* Ga1 In1 O4 Zn1 (space group P2/m, #10), N-vacancy pair (NO–VIn), Ga and Zn ordered in rows, charge -1, spin 1/2, on the In site with 6 O at a mean 2.19 Å and the O site with 1 Ga and 3 In at a mean 2.15 Å, about C1 symmetry, nucleus: In with 6 O at 2.08 to 2.31 Å, 3.11 Å from the atom with the most spin: PBEsol on HSE06 geometries (remark: this charge is never the stable one) CQ(¹¹⁵In) 170 MHz, spin-up minus spin-down electron count in the atom's Voronoi cell 0.004 electrons
* bixbyite In₂O₃, Ga-N pair (GaIn–NO), charge 0, spin 1/2, on the In site with 6 O at a mean 2.19 Å, about C1 symmetry, nucleus: In with 5 O at 2.17 to 2.21 Å and 1 N at 2.25 Å, 2.25 Å from the atom with the most spin: HSE06 hybrid DFT CQ(¹¹⁵In) 165 MHz, asymmetry parameter η 0.36, spin-up minus spin-down electron count in the atom's Voronoi cell -0.002 electrons, site-projected net spin of s character (PAW sphere) -0.006 electrons, p-orbital spin population in the atom's PAW sphere -0.003 electrons, atomic d spin population ρd (PAW sphere) 0.002 electrons